We ran DFT (PBEsol) on TaNbW2O8 (Pm) and found that its average DOS within approximately ±0.4 eV of the Fermi level is 0.397 states/eV per atom.
We ran DFT (PBE) on Fe2Co6NiSi3 (I4/mmm) (uniaxial strain ∥ [100]: +2%) and found that its average DOS within approximately ±0.4 eV of the Fermi level is 0.833 states/eV per atom, its spin polarization near the Fermi level is -42.98 % and its largest on-site spin moment is 2.731 Bohr magnetons.
We ran LDA (VWN) on α-Ti3C2Al and found that its average DOS within approximately ±0.4 eV of the Fermi level is 0.330 states/eV per atom.
When InB7P8 (Pmm2) is calculated with GFN1-xTB (tight binding), the average DOS within approximately ±0.4 eV of the Fermi level is 0.101 states/eV per atom.